Relaxed structures from a DFT study of these cases:
- MoO2Cl2 adsorbed on a full inhibitor layer of CF3C2H4SH (bound by CF3C2H4SH → C3H4SF3* + ½ H2; 5.6 per nm²) on bare TiN(100)
- the reaction [C3H4F3S]* + MoO2Cl2 → Cl* + [C3H4F3S]MoO2Cl at a full inhibitor layer of CF3C2H4SH (bound by CF3C2H4SH → C3H4SF3* + ½ H2; 5.6 per nm²) on bare TiN(100)
- the reaction MoO2Cl2 → MoO2Cl* + Cl* at a full inhibitor layer of CF3C2H4SH (bound by CF3C2H4SH → C3H4SF3* + ½ H2; 5.6 per nm²) on bare TiN(100)
- MoO2Cl2 adsorbed on a full inhibitor layer of CF3C2H4SH (bound by CF3C2H4SH → C3H4SF3* + ½ H2; 5.6 per nm²), less one molecule per cell, on bare TiN(100)
- the reaction [C3H4F3S]* + MoO2Cl2 → Cl* + [C3H4F3S]MoO2Cl at a full inhibitor layer of CF3C2H4SH (bound by CF3C2H4SH → C3H4SF3* + ½ H2; 5.6 per nm²), less one molecule per cell, on bare TiN(100)

They can include metastable forms and reference structures, such as a clean host or a free molecule. Learned potentials proposed many of the starting structures, and made any amorphous part.

A slab (C27Cl2F27H36MoN80O2S9Ti80), relaxed in r2SCAN+rVV10 with the first 80 atoms held:
264
Lattice="13.3585 0 0 0 13.3585 0 0 0 30" pbc="T T F"
N 0 0 6
N 6.679 0 6
Ti 4.676 0.668 6
Ti 11.355 0.668 6
N 2.672 1.336 6
N 9.351 1.336 6
Ti 0.668 2.004 6
Ti 7.347 2.004 6
N 5.343 2.672 6
N 12.023 2.672 6
Ti 3.34 3.34 6
Ti 10.019 3.34 6
N 1.336 4.008 6
N 8.015 4.008 6
Ti 6.011 4.676 6
Ti 12.691 4.676 6
N 4.008 5.343 6
N 10.687 5.343 6
Ti 2.004 6.011 6
Ti 8.683 6.011 6
N 0 6.679 6
N 6.679 6.679 6
Ti 4.676 7.347 6
Ti 11.355 7.347 6
N 2.672 8.015 6
N 9.351 8.015 6
Ti 0.668 8.683 6
Ti 7.347 8.683 6
N 5.343 9.351 6
N 12.023 9.351 6
Ti 3.34 10.019 6
Ti 10.019 10.019 6
N 1.336 10.687 6
N 8.015 10.687 6
Ti 6.011 11.355 6
Ti 12.691 11.355 6
N 4.008 12.023 6
N 10.687 12.023 6
Ti 2.004 12.691 6
Ti 8.683 12.691 6
Ti 0 0 8.112
Ti 6.679 0 8.112
N 4.676 0.668 8.112
N 11.355 0.668 8.112
Ti 2.672 1.336 8.112
Ti 9.351 1.336 8.112
N 0.668 2.004 8.112
N 7.347 2.004 8.112
Ti 5.343 2.672 8.112
Ti 12.023 2.672 8.112
N 3.34 3.34 8.112
N 10.019 3.34 8.112
Ti 1.336 4.008 8.112
Ti 8.015 4.008 8.112
N 6.011 4.676 8.112
N 12.691 4.676 8.112
Ti 4.008 5.343 8.112
Ti 10.687 5.343 8.112
N 2.004 6.011 8.112
N 8.683 6.011 8.112
Ti 0 6.679 8.112
Ti 6.679 6.679 8.112
N 4.676 7.347 8.112
N 11.355 7.347 8.112
Ti 2.672 8.015 8.112
Ti 9.351 8.015 8.112
N 0.668 8.683 8.112
N 7.347 8.683 8.112
Ti 5.343 9.351 8.112
Ti 12.023 9.351 8.112
N 3.34 10.019 8.112
N 10.019 10.019 8.112
Ti 1.336 10.687 8.112
Ti 8.015 10.687 8.112
N 6.011 11.355 8.112
N 12.691 11.355 8.112
Ti 4.008 12.023 8.112
Ti 10.687 12.023 8.112
N 2.004 12.691 8.112
N 8.683 12.691 8.112
Ti 4.669 0.688 10.235
Ti 11.365 0.652 10.225
Ti 0.659 2.016 10.234
Ti 7.349 1.992 10.22
Ti 3.342 3.332 10.218
Ti 10.006 3.34 10.205
Ti 5.995 4.675 10.217
Ti 12.68 4.678 10.229
N 10.687 5.347 10.242
Ti 2.004 6.027 10.228
Ti 8.702 6.01 10.214
N 6.684 6.686 10.247
Ti 4.67 7.348 10.207
Ti 0.647 8.683 10.234
Ti 7.356 8.71 10.231
Ti 3.34 10.034 10.228
Ti 10.051 9.991 10.248
Ti 6.016 11.344 10.22
Ti 12.679 11.345 10.239
Ti 2.01 12.682 10.22
Ti 8.681 12.695 10.238
N 2.66 1.335 10.262
N 9.357 1.336 10.267
N 5.349 2.677 10.268
N 12.015 2.669 10.264
N 1.337 4.016 10.272
N 8 4.008 10.257
N 3.997 5.344 10.256
N 13.355 6.677 10.257
Ti 11.356 7.367 10.275
N 2.674 8.029 10.271
N 9.35 8.011 10.265
N 12.034 9.349 10.278
N 5.342 9.351 10.261
N 1.333 10.687 10.257
N 8.032 10.694 10.277
N 4.019 12.033 10.268
N 10.68 12.015 10.269
N 0.008 13.356 10.276
N 6.671 13.356 10.263
N 3.358 3.29 12.246
Ti 6.678 6.688 12.248
N 4.693 7.299 12.241
N 10.048 9.976 12.245
N 11.387 0.603 12.254
N 4.638 0.744 12.286
N 7.367 1.953 12.266
N 0.63 2.073 12.293
N 9.963 3.376 12.25
N 12.702 4.644 12.324
N 5.969 4.738 12.274
N 8.659 5.983 12.277
N 1.996 6.068 12.277
N 11.357 7.341 12.35
N 0.685 8.649 12.264
N 7.315 8.727 12.31
N 3.333 10.079 12.299
N 6.049 11.298 12.262
N 12.656 11.386 12.341
N 2.046 12.644 12.255
N 8.645 12.767 12.285
Ti 0.026 0.021 12.378
Ti 6.665 0 12.369
Ti 2.653 1.326 12.373
Ti 9.379 1.353 12.368
Ti 5.368 2.699 12.373
Ti 12.02 2.655 12.373
Ti 1.361 4.02 12.351
Ti 7.97 3.998 12.368
Ti 3.983 5.329 12.384
Ti 10.648 5.254 12.386
Ti 0.029 6.661 12.369
Ti 2.732 8.037 12.351
Ti 9.337 8.011 12.441
Ti 5.345 9.342 12.394
Ti 1.359 10.714 12.377
Ti 8.03 10.71 12.383
Ti 4.049 12.034 12.37
Ti 10.655 12.011 12.384
Ti 12.14 9.417 12.739
O 10.728 5.432 14.238
O 11.4 8.937 14.42
S 1.519 0.483 14.508
S 10.902 1.799 14.508
S 6.922 3.191 14.538
S 3.035 4.434 14.549
S 9.481 11.244 14.532
S 5.523 12.514 14.503
S 4.419 8.456 14.565
S 0.646 9.998 14.605
Mo 10.965 7.188 14.702
Cl 0.02 6.61 14.773
S 8.569 7.42 14.757
H 4.222 1.091 15.132
H 8.193 13.211 15.144
H 0.207 2.401 15.153
H 9.625 3.703 15.214
H 5.735 5.183 15.237
H 12.457 11.743 15.198
H 3.359 10.45 15.392
H 2.306 6.543 15.47
C 4.938 0.444 15.647
C 0.934 1.762 15.662
C 10.379 3.082 15.691
C 6.43 4.493 15.726
H 7.344 9.246 15.664
C 13.197 11.154 15.748
C 8.893 12.547 15.66
C 4.008 9.694 15.84
H 5.8 1.045 15.925
H 1.794 2.371 15.93
H 11.241 3.708 15.909
C 2.757 5.645 15.884
H 9.767 13.128 15.945
H 7.333 5.04 15.99
C 8.101 8.576 16.079
H 4.936 10.175 16.147
H 0.604 11.831 16.117
H 3.739 5.921 16.255
H 8.983 9.154 16.344
H 11.675 9.825 16.511
H 12.732 0.606 16.59
H 0.952 4.679 16.568
H 7.299 11.425 16.59
H 3.375 12.634 16.552
H 8.868 1.952 16.703
H 4.81 3.429 16.653
H 2.406 8.52 16.677
C 0.307 1.091 16.876
C 9.809 2.445 16.944
C 5.785 3.826 16.937
C 12.539 10.374 16.88
C 8.242 11.896 16.873
C 4.295 13.134 16.854
C 1.898 5.029 16.979
Cl 10.968 7.127 17.01
H 6.633 7.283 16.98
C 3.322 9.008 17.011
H 0.965 0.331 17.302
H 6.39 2.989 17.292
C 7.566 7.773 17.25
H 13.225 9.652 17.327
H 8.889 11.133 17.304
H 4.953 12.386 17.298
H 10.475 1.702 17.384
F 3.33 1.851 17.445
H 2.399 4.178 17.442
F 7.303 0.612 17.519
F 12.792 3.192 17.504
F 8.902 4.561 17.479
H 3.965 8.252 17.465
F 11.292 12.29 17.476
H 8.282 7.014 17.566
F 2.122 10.955 17.609
F 0.875 7.069 17.655
F 5.119 5.955 17.793
C 3.932 0.74 17.954
C 13.342 2.053 17.992
C 9.501 3.463 18.016
C 12.052 11.275 17.98
C 7.937 12.861 17.989
C 5.57 4.716 18.143
C 1.546 5.978 18.101
F 6.384 9.617 18.127
C 2.92 9.966 18.101
C 7.286 8.65 18.439
F 9.035 13.293 18.623
F 4.986 1.175 18.655
F 1.057 2.422 18.703
F 10.577 3.908 18.669
F 2.633 6.436 18.748
F 3.966 10.58 18.679
F 13.046 11.857 18.668
F 3.07 0.191 18.821
F 12.458 1.521 18.851
F 8.657 2.956 18.93
F 6.677 4.924 18.86
F 8.392 9.283 18.876
F 11.281 10.616 18.854
F 7.129 12.313 18.905
F 4.649 4.188 18.962
F 0.762 5.382 19.006
F 2.225 9.357 19.066
F 6.782 7.957 19.463

A slab (C27Cl2F27H36MoN80O2S9Ti80), relaxed in r2SCAN+rVV10 with the first 80 atoms held:
264
Lattice="13.3585 0 0 0 13.3585 0 0 0 30" pbc="T T F"
N 0 0 6
N 6.679 0 6
Ti 4.676 0.668 6
Ti 11.355 0.668 6
N 2.672 1.336 6
N 9.351 1.336 6
Ti 0.668 2.004 6
Ti 7.347 2.004 6
N 5.343 2.672 6
N 12.023 2.672 6
Ti 3.34 3.34 6
Ti 10.019 3.34 6
N 1.336 4.008 6
N 8.015 4.008 6
Ti 6.011 4.676 6
Ti 12.691 4.676 6
N 4.008 5.343 6
N 10.687 5.343 6
Ti 2.004 6.011 6
Ti 8.683 6.011 6
N 0 6.679 6
N 6.679 6.679 6
Ti 4.676 7.347 6
Ti 11.355 7.347 6
N 2.672 8.015 6
N 9.351 8.015 6
Ti 0.668 8.683 6
Ti 7.347 8.683 6
N 5.343 9.351 6
N 12.023 9.351 6
Ti 3.34 10.019 6
Ti 10.019 10.019 6
N 1.336 10.687 6
N 8.015 10.687 6
Ti 6.011 11.355 6
Ti 12.691 11.355 6
N 4.008 12.023 6
N 10.687 12.023 6
Ti 2.004 12.691 6
Ti 8.683 12.691 6
Ti 0 0 8.112
Ti 6.679 0 8.112
N 4.676 0.668 8.112
N 11.355 0.668 8.112
Ti 2.672 1.336 8.112
Ti 9.351 1.336 8.112
N 0.668 2.004 8.112
N 7.347 2.004 8.112
Ti 5.343 2.672 8.112
Ti 12.023 2.672 8.112
N 3.34 3.34 8.112
N 10.019 3.34 8.112
Ti 1.336 4.008 8.112
Ti 8.015 4.008 8.112
N 6.011 4.676 8.112
N 12.691 4.676 8.112
Ti 4.008 5.343 8.112
Ti 10.687 5.343 8.112
N 2.004 6.011 8.112
N 8.683 6.011 8.112
Ti 0 6.679 8.112
Ti 6.679 6.679 8.112
N 4.676 7.347 8.112
N 11.355 7.347 8.112
Ti 2.672 8.015 8.112
Ti 9.351 8.015 8.112
N 0.668 8.683 8.112
N 7.347 8.683 8.112
Ti 5.343 9.351 8.112
Ti 12.023 9.351 8.112
N 3.34 10.019 8.112
N 10.019 10.019 8.112
Ti 1.336 10.687 8.112
Ti 8.015 10.687 8.112
N 6.011 11.355 8.112
N 12.691 11.355 8.112
Ti 4.008 12.023 8.112
Ti 10.687 12.023 8.112
N 2.004 12.691 8.112
N 8.683 12.691 8.112
Ti 4.669 0.683 10.232
Ti 11.358 0.665 10.234
Ti 0.659 2.018 10.235
Ti 7.354 1.992 10.226
Ti 3.342 3.322 10.226
Ti 10.012 3.363 10.239
Ti 5.999 4.686 10.233
Ti 12.664 4.653 10.229
N 10.689 5.342 10.241
Ti 2.025 6.014 10.208
Ti 8.711 6.003 10.234
N 0.001 6.673 10.228
Ti 4.68 7.345 10.214
Ti 11.334 7.347 10.222
Ti 0.657 8.705 10.214
Ti 7.361 8.695 10.244
Ti 3.336 10.032 10.228
Ti 10.045 10.001 10.234
Ti 6.016 11.342 10.219
Ti 12.671 11.351 10.244
Ti 2.004 12.677 10.223
Ti 8.677 12.696 10.239
N 0.005 0.001 10.277
N 2.659 1.331 10.265
N 9.357 1.343 10.273
N 5.351 2.677 10.266
N 12.01 2.667 10.275
N 1.334 4.013 10.264
N 8.002 4.008 10.273
N 4.003 5.337 10.26
N 6.693 6.685 10.263
N 2.675 8.027 10.255
N 9.347 8.013 10.296
N 5.342 9.345 10.266
N 12.032 9.35 10.278
N 1.325 10.69 10.256
N 8.028 10.689 10.273
N 4.015 12.03 10.266
N 10.677 12.02 10.271
N 6.669 13.355 10.266
N 1.981 6.083 12.244
Ti 0.009 6.661 12.195
N 4.696 7.293 12.238
N 11.397 7.296 12.219
N 10.051 9.991 12.229
N 6.041 11.289 12.246
N 11.384 0.608 12.257
N 4.641 0.731 12.295
N 7.375 1.949 12.268
N 0.626 2.07 12.297
N 3.37 3.282 12.272
N 9.975 3.391 12.275
N 5.971 4.738 12.288
N 8.68 5.988 12.284
Ti 6.699 6.686 12.317
N 0.681 8.631 12.272
N 7.339 8.729 12.332
N 3.315 10.081 12.293
N 12.641 11.391 12.314
N 2.034 12.636 12.26
N 8.64 12.771 12.28
Ti 0.026 0.021 12.374
Ti 2.657 1.318 12.377
Ti 9.375 1.335 12.389
Ti 5.362 2.686 12.383
Ti 11.995 2.666 12.382
Ti 1.35 4.004 12.361
Ti 7.975 3.993 12.366
N 12.708 4.669 12.395
Ti 3.972 5.337 12.352
Ti 2.703 8.036 12.352
Ti 5.314 9.33 12.366
Ti 1.323 10.69 12.363
Ti 8.024 10.693 12.386
Ti 4.031 12.026 12.37
Ti 10.658 11.996 12.386
Ti 6.654 13.35 12.369
Ti 9.372 8.029 12.463
Ti 10.694 5.339 12.605
Ti 12.086 9.338 12.638
O 10.553 5.536 14.381
S 1.525 0.458 14.527
S 10.835 1.68 14.541
S 6.752 3.097 14.536
S 2.669 4.518 14.487
S 4.11 8.364 14.508
S 9.373 11.206 14.522
S 5.487 12.393 14.503
Cl 10.887 8.529 14.6
S 0.346 9.936 14.555
S 7.938 7.219 14.738
H 1.619 6.67 14.784
H 13.116 5.045 15.047
H 12.251 11.782 15.122
H 0.2 2.348 15.191
H 5.43 5.027 15.162
H 8.083 13.147 15.232
H 4.22 0.934 15.275
H 6.561 9.098 15.305
H 2.896 10.301 15.271
C 1.768 5.786 15.414
H 9.309 3.291 15.455
C 4.926 0.242 15.742
C 0.956 1.737 15.691
C 6.074 4.325 15.699
C 3.552 9.571 15.749
C 12.968 11.17 15.679
C 8.767 12.438 15.707
C 10.204 2.808 15.839
H 1.814 2.366 15.922
C 0.444 5.209 15.884
C 7.265 8.484 15.871
H 10.968 3.56 16.013
Mo 9.762 6.315 15.956
H 0.423 11.817 15.999
H 9.653 12.975 16.031
H 5.801 0.807 16.058
H 6.922 4.867 16.11
H 4.436 10.091 16.107
H 8.112 9.09 16.18
H 2.39 6.08 16.257
H 4.396 3.173 16.428
H 0.6 4.255 16.379
F 13.023 7.362 16.481
H 1.913 8.395 16.483
H 11.359 10.018 16.549
H 7.145 11.296 16.541
H 3.355 12.385 16.566
H 12.802 0.6 16.721
H 5.637 7.363 16.728
C 5.311 3.623 16.811
O 8.862 5.18 16.756
C 0.387 1.096 16.947
H 9.086 1.333 16.913
C 13.112 6.085 16.88
C 2.824 8.847 16.876
C 12.294 10.479 16.859
C 8.099 11.707 16.868
C 4.273 12.866 16.905
F 11.795 5.644 17.044
C 6.592 7.784 17.043
C 9.909 2.011 17.102
H 8.724 10.882 17.221
H 5.919 2.842 17.269
H 3.438 8.058 17.316
H 12.919 9.695 17.283
H 4.926 12.098 17.321
H 1.065 0.35 17.363
H 10.77 1.413 17.39
H 7.205 6.969 17.427
F 4.184 5.615 17.451
F 1.835 10.892 17.521
F 11.262 12.498 17.507
F 3.238 1.515 17.568
F 12.577 3.037 17.628
Cl 9.99 7.958 17.6
F 7.306 0.418 17.715
F 5.752 9.857 17.807
C 4.921 4.559 17.922
C 3.891 0.422 18.039
C 0.104 2.089 18.047
C 2.387 9.749 18.004
C 11.948 11.417 17.98
F 0.3 6.068 18.085
C 7.834 12.574 18.075
C 6.333 8.696 18.213
C 9.5 2.783 18.342
F 8.202 3.159 18.293
F 1.186 2.77 18.456
F 5.986 5.094 18.54
F 10.231 3.888 18.566
F 13.013 11.909 18.63
F 4.935 0.88 18.739
F 4.171 3.957 18.847
F 1.447 9.147 18.757
F 3.373 10.124 18.822
F 8.943 12.834 18.773
F 7.444 9.045 18.87
F 11.163 10.824 18.887
F 6.958 12.006 18.915
F 3.061 13.174 18.903
F 12.92 1.496 19.113
F 5.499 8.124 19.094
F 9.632 2.009 19.431

A slab (C27Cl2F27H36MoN80O2S9Ti80, net moment 1 μB), relaxed in r2SCAN+rVV10 with the first 80 atoms held:
264
Lattice="13.3585 0 0 0 13.3585 0 0 0 30" pbc="T T F"
N 0 0 6
N 6.679 0 6
Ti 4.676 0.668 6
Ti 11.355 0.668 6
N 2.672 1.336 6
N 9.351 1.336 6
Ti 0.668 2.004 6
Ti 7.347 2.004 6
N 5.343 2.672 6
N 12.023 2.672 6
Ti 3.34 3.34 6
Ti 10.019 3.34 6
N 1.336 4.008 6
N 8.015 4.008 6
Ti 6.011 4.676 6
Ti 12.691 4.676 6
N 4.008 5.343 6
N 10.687 5.343 6
Ti 2.004 6.011 6
Ti 8.683 6.011 6
N 0 6.679 6
N 6.679 6.679 6
Ti 4.676 7.347 6
Ti 11.355 7.347 6
N 2.672 8.015 6
N 9.351 8.015 6
Ti 0.668 8.683 6
Ti 7.347 8.683 6
N 5.343 9.351 6
N 12.023 9.351 6
Ti 3.34 10.019 6
Ti 10.019 10.019 6
N 1.336 10.687 6
N 8.015 10.687 6
Ti 6.011 11.355 6
Ti 12.691 11.355 6
N 4.008 12.023 6
N 10.687 12.023 6
Ti 2.004 12.691 6
Ti 8.683 12.691 6
Ti 0 0 8.112
Ti 6.679 0 8.112
N 4.676 0.668 8.112
N 11.355 0.668 8.112
Ti 2.672 1.336 8.112
Ti 9.351 1.336 8.112
N 0.668 2.004 8.112
N 7.347 2.004 8.112
Ti 5.343 2.672 8.112
Ti 12.023 2.672 8.112
N 3.34 3.34 8.112
N 10.019 3.34 8.112
Ti 1.336 4.008 8.112
Ti 8.015 4.008 8.112
N 6.011 4.676 8.112
N 12.691 4.676 8.112
Ti 4.008 5.343 8.112
Ti 10.687 5.343 8.112
N 2.004 6.011 8.112
N 8.683 6.011 8.112
Ti 0 6.679 8.112
Ti 6.679 6.679 8.112
N 4.676 7.347 8.112
N 11.355 7.347 8.112
Ti 2.672 8.015 8.112
Ti 9.351 8.015 8.112
N 0.668 8.683 8.112
N 7.347 8.683 8.112
Ti 5.343 9.351 8.112
Ti 12.023 9.351 8.112
N 3.34 10.019 8.112
N 10.019 10.019 8.112
Ti 1.336 10.687 8.112
Ti 8.015 10.687 8.112
N 6.011 11.355 8.112
N 12.691 11.355 8.112
Ti 4.008 12.023 8.112
Ti 10.687 12.023 8.112
N 2.004 12.691 8.112
N 8.683 12.691 8.112
Ti 4.668 0.683 10.232
Ti 11.359 0.665 10.235
Ti 0.658 2.018 10.237
Ti 7.354 1.994 10.227
Ti 3.34 3.322 10.227
Ti 10.012 3.361 10.239
Ti 5.998 4.684 10.232
Ti 12.665 4.653 10.231
Ti 2.023 6.015 10.21
Ti 8.708 5.998 10.232
N 0.001 6.673 10.228
Ti 4.678 7.344 10.213
Ti 11.34 7.35 10.219
Ti 0.658 8.705 10.215
Ti 7.357 8.697 10.243
Ti 3.337 10.031 10.229
Ti 10.047 10.007 10.23
Ti 6.016 11.342 10.218
Ti 12.672 11.35 10.245
Ti 2.005 12.677 10.224
Ti 8.677 12.697 10.24
N 0.005 0.001 10.277
N 2.658 1.331 10.266
N 9.357 1.343 10.274
N 5.35 2.676 10.267
N 12.01 2.667 10.276
N 1.334 4.013 10.265
N 8.002 4.007 10.271
N 4.002 5.337 10.26
N 10.689 5.342 10.252
N 6.693 6.684 10.258
N 2.674 8.026 10.256
N 9.348 8.014 10.287
N 5.342 9.345 10.265
N 12.033 9.35 10.277
N 1.326 10.689 10.256
N 8.028 10.69 10.272
N 4.015 12.029 10.266
N 10.677 12.022 10.27
N 6.669 13.356 10.265
N 1.981 6.082 12.249
Ti 0.005 6.66 12.196
N 4.696 7.292 12.238
N 11.396 7.3 12.221
N 10.055 9.992 12.228
N 6.041 11.289 12.246
N 11.384 0.608 12.257
N 4.641 0.729 12.296
N 7.373 1.95 12.27
N 0.626 2.07 12.301
N 3.369 3.282 12.272
N 9.975 3.395 12.281
N 5.97 4.735 12.287
N 8.684 5.991 12.297
Ti 6.697 6.687 12.302
N 0.681 8.631 12.273
N 7.339 8.725 12.334
N 3.316 10.08 12.295
N 12.641 11.39 12.315
N 2.034 12.635 12.26
N 8.64 12.771 12.281
Ti 0.025 0.021 12.374
Ti 2.656 1.316 12.377
Ti 9.374 1.335 12.386
Ti 5.362 2.686 12.383
Ti 11.993 2.672 12.383
Ti 1.355 4.003 12.361
Ti 7.974 3.991 12.365
N 12.697 4.673 12.397
Ti 3.974 5.336 12.352
Ti 2.706 8.034 12.354
Ti 9.38 8.032 12.402
Ti 5.317 9.33 12.363
Ti 1.323 10.688 12.362
Ti 8.023 10.692 12.384
Ti 4.032 12.025 12.37
Ti 10.658 11.991 12.385
Ti 6.654 13.35 12.368
Ti 10.679 5.346 12.576
Ti 12.087 9.338 12.641
O 10.583 5.531 14.408
S 1.528 0.453 14.529
S 10.839 1.676 14.543
S 6.763 3.095 14.543
S 2.691 4.508 14.488
S 4.121 8.364 14.515
S 9.367 11.196 14.524
S 5.486 12.388 14.503
Cl 10.891 8.521 14.618
S 0.349 9.935 14.558
H 1.655 6.664 14.808
S 7.9 7.202 14.765
H 13.149 5.035 15.048
H 12.252 11.778 15.126
H 0.204 2.341 15.197
H 5.46 5.028 15.199
H 8.077 13.14 15.231
H 4.22 0.928 15.278
H 2.905 10.299 15.283
C 1.799 5.773 15.428
H 6.539 9.058 15.371
H 9.315 3.281 15.472
C 4.925 0.235 15.744
C 0.962 1.731 15.695
C 6.099 4.314 15.724
C 12.97 11.168 15.682
C 8.761 12.431 15.707
C 10.214 2.8 15.848
C 3.561 9.568 15.761
H 1.821 2.359 15.925
C 0.472 5.197 15.89
Mo 9.776 6.333 15.922
C 7.255 8.451 15.929
H 10.979 3.552 16.02
H 0.424 11.815 16.002
H 9.647 12.968 16.031
H 5.8 0.797 16.063
H 6.954 4.843 16.141
H 4.444 10.087 16.122
H 8.103 9.066 16.217
H 2.421 6.054 16.276
H 4.418 3.16 16.441
H 0.625 4.243 16.385
F 13.032 7.346 16.465
H 1.922 8.387 16.487
H 11.363 10.013 16.549
H 7.135 11.294 16.542
H 3.35 12.38 16.564
H 12.809 0.593 16.726
C 5.334 3.602 16.829
O 8.934 5.184 16.775
H 5.647 7.326 16.815
H 9.109 1.316 16.925
C 13.131 6.073 16.878
C 2.831 8.84 16.884
C 12.297 10.474 16.861
C 8.091 11.703 16.869
C 4.269 12.857 16.905
C 0.394 1.088 16.952
F 11.82 5.623 17.043
C 9.928 2 17.111
C 6.603 7.756 17.114
H 8.714 10.878 17.223
H 5.94 2.813 17.279
H 3.444 8.051 17.324
H 12.923 9.69 17.284
H 4.92 12.085 17.319
H 1.073 0.341 17.365
H 10.793 1.408 17.398
F 4.198 5.58 17.497
H 7.224 6.95 17.503
F 1.835 10.882 17.529
F 11.261 12.49 17.512
F 3.246 1.509 17.574
F 12.595 3.034 17.634
Cl 10.011 7.932 17.6
F 7.313 0.42 17.715
F 5.756 9.834 17.848
C 3.891 0.411 18.042
C 4.946 4.525 17.952
C 2.388 9.74 18.011
C 11.948 11.41 17.984
C 0.113 2.079 18.053
F 0.318 6.073 18.083
C 7.829 12.572 18.076
F 8.221 3.158 18.292
C 6.351 8.688 18.27
C 9.515 2.77 18.351
F 1.197 2.751 18.471
F 10.254 3.868 18.586
F 6.012 5.062 18.568
F 13.01 11.902 18.637
F 4.937 0.858 18.746
F 1.447 9.135 18.761
F 3.371 10.115 18.833
F 8.939 12.821 18.777
F 4.208 3.909 18.878
F 7.473 9.059 18.901
F 11.161 10.813 18.888
F 6.945 12.011 18.913
F 3.055 13.165 18.902
F 12.92 1.486 19.116
F 5.539 8.129 19.176
F 9.631 1.99 19.438
